* TiSn3S4Te4 in C2/m: PBEsol formation energy from the elements -0.44 eV per atom
* pyrochlore Y2Ge2O7 in Fd-3m, uniaxial strain ∥ [111]: -1.2%: LAK (remark: doubtful) orientationally averaged effective hole mass (harmonic average) 1.609 m₀
* SbTe4 in P4/mcc: PBEsol V/N 31.1 Å^3/atom
* Al2PAs in Ima2: PBEsol conduction-band effective mass 0.29 m₀